First-principles data

Crystal & Symmetry & Method & Result \\
\hline
K3Zn2HF6 & I4/mmm & r²SCAN & average Bader charge of K 0.89 e; average Bader charge of Zn 1.38 e; average Bader charge of H -0.49 e; average Bader charge of F -0.82 e \\
Ca2PaRh2 & C2/c & r²SCAN & average Bader charge of Ca 1.31 e; average Bader charge of Pa 0.90 e; average Bader charge of Rh -1.76 e \\
orthorhombic Cu$_{2}$MgSiS$_{4}$ & Pmn2$_{1}$, No. 31 & r²SCAN & average Bader charge of Cu 0.53 e; average Bader charge of Mg 1.68 e; average Bader charge of Si 2.65 e; average Bader charge of S -1.35 e \\
monoclinic YPtAl & P2$_{1}$/m, No. 11 & r²SCAN & average Bader charge of Y 1.71 e; average Bader charge of Pt -3.18 e; average Bader charge of Al 1.47 e \\
Hf2Mn3Ni & R-3m & r²SCAN & average Bader charge of Hf 1.13 e; average Bader charge of Mn -0.38 e; average Bader charge of Ni -1.12 e \\
orthorhombic ScHfSi$_{4}$ & Amm2, No. 38 & r²SCAN & average Bader charge of Sc 1.46 e; average Bader charge of Hf 1.48 e; average Bader charge of Si -0.74 e \\
K3ZnB5O10 & P21/c & r²SCAN & average Bader charge of K 0.88 e; average Bader charge of Zn 1.36 e; average Bader charge of B 2.41 e; average Bader charge of O -1.60 e \\
Pm6ZnSi2S14 & P3 & r²SCAN & average Bader charge of Pm 1.98 e; average Bader charge of Zn 0.98 e; average Bader charge of Si 2.72 e; average Bader charge of S -1.31 e \\
rhombohedral Ba$_{2}$Pd$_{6}$AgB & R$\bar{3}$m, No. 166 & r²SCAN & average Bader charge of Ba 1.27 e; average Bader charge of Pd -0.41 e; average Bader charge of Ag -0.33 e; average Bader charge of B 0.23 e \\
LaYPt4Sn2 & P-6m2 & r²SCAN & average Bader charge of La 1.66 e; average Bader charge of Y 1.84 e; average Bader charge of Pt -1.17 e; average Bader charge of Sn 0.59 e \\
monoclinic VTe$_{3}$ & P2$_{1}$/m, No. 11 & r²SCAN+rVV10 & average Bader charge of V 1.13 e; average Bader charge of Te -0.38 e \\
rhombohedral NbSeF$_{9}$ & R3, No. 146 & r²SCAN+rVV10 & average Bader charge of Nb 3.16 e; average Bader charge of Se 2.54 e; average Bader charge of F -0.63 e \\
monoclinic Ho$_{2}$Mo$_{3}$Si$_{4}$ & P2$_{1}$/c, No. 14 & r²SCAN & average Bader charge of Ho 1.45 e; average Bader charge of Mo 0.19 e; average Bader charge of Si -0.87 e \\
orthorhombic Ti$_{6}$MnCo$_{5}$ & Immm, No. 71 & r²SCAN & average Bader charge of Ti 1.30 e; average Bader charge of Mn -1.20 e; average Bader charge of Co -1.32 e \\
La2MgCu4Ga3 & P-4m2 & r²SCAN & average Bader charge of La 1.49 e; average Bader charge of Mg 1.43 e; average Bader charge of Cu -0.79 e; average Bader charge of Ga -0.42 e \\
tetragonal BaSbTe$_{2}$F & P4/nmm, No. 129 & r²SCAN+rVV10 & average Bader charge of Ba 1.56 e; average Bader charge of Sb 0.61 e; average Bader charge of Te -0.66 e; average Bader charge of F -0.86 e \\
orthorhombic RbInGeTe$_{3}$ & Cmcm, No. 63 & r²SCAN+rVV10 & average Bader charge of Rb 0.80 e; average Bader charge of In 0.77 e; average Bader charge of Ge 0.50 e; average Bader charge of Te -0.69 e \\
triclinic AgAuI$_{6}$ & P$\bar{1}$, No. 2 & r²SCAN+rVV10 & average Bader charge of Ag 0.39 e; average Bader charge of Au 0.12 e; average Bader charge of I -0.09 e \\
tetragonal OsBe$_{3}$ & I4/mmm, No. 139 & r²SCAN & average Bader charge of Os -4.67 e; average Bader charge of Be 1.56 e \\
SrLa2C & P-3m1 & r²SCAN & average Bader charge of Sr -0.11 e; average Bader charge of La 1.08 e; average Bader charge of C -2.05 e \\
wolframite InTaO4 & P2/c & r²SCAN & average Bader charge of In 2.05 e; average Bader charge of Ta 3.03 e; average Bader charge of O -1.27 e \\
MgTaNiIr & F-43m & r²SCAN & average Bader charge of Mg 1.61 e; average Bader charge of Ta 1.32 e; average Bader charge of Ni -0.65 e; average Bader charge of Ir -2.28 e \\
TlBaIO6 & P-31c & r²SCAN & average Bader charge of Tl 1.68 e; average Bader charge of Ba 1.72 e; average Bader charge of I 3.60 e; average Bader charge of O -1.17 e \\
orthorhombic YSb$_{3}$O$_{9}$ & Cmcm, No. 63 & r²SCAN & average Bader charge of Y 2.38 e; average Bader charge of Sb 3.11 e; average Bader charge of O -1.30 e \\